## Mn4Fe3Al in P4mm
r2SCAN results
modulus of rigidity (G): 40 GPa
Young's modulus: 106 GPa

## Zr₃AsTe₃ in P2₁/m, No. 11
PBEsol results
modulus of rigidity (G): 41 GPa
Young's modulus: 100 GPa

## Pt₉Zr₂Hf in P4/mmm, No. 123
r2SCAN results
modulus of rigidity (G): 114 GPa
Young's modulus: 296 GPa

## RhNiSb₆ in C2/m, No. 12
r2SCAN results
modulus of rigidity (G): 47 GPa
Young's modulus: 120 GPa